Simulation summary

ScZrTcRu intermetallic in F-43m, cubic
functional: DFT (PBEsol)
density: 8.42 g/cm³
energy above competing phases: 77 meV/atom
states at Fermi level: 1.22 per eV per atom

BiPtTe in Pmn21
functional: r2SCAN+rVV10
formation energy: -0.35 eV per atom

arsenopyrite-type FeSbS
functional: DFT (r2SCAN)
net magnetic moment: 0.00 μB per atom

TiV₃ intermetallic in Fm-3m, cubic
functional: DFT (r2SCAN)
root-mean-square Fermi velocity: 3.20 10⁵ m/s
plasma frequency along a: 4.69 eV
plasma frequency along b: 4.69 eV
plasma frequency along c: 4.69 eV

Pd2Sb in Cmc21
functional: DFT (r2SCAN)
formation energy: -0.45 eV per atom

orthorhombic perovskite PrRuO₃
functional: DFT (r2SCAN)
remark: 4f moments left out
net magnetic moment: 0.00 μB per atom

KBa₃Bi₄O₁₂ (potassium barium bismuth oxide) in Pmm2, orthorhombic
functional: r2SCAN+rVV10
formation energy: -1.90 eV per atom

NiAs-type ScTe in P6₃/mmc, hexagonal
functional: r2SCAN, with independent particles
film's extinction coefficient k at 365 nm: 1.22
film's refractive index n at 365 nm: 2.72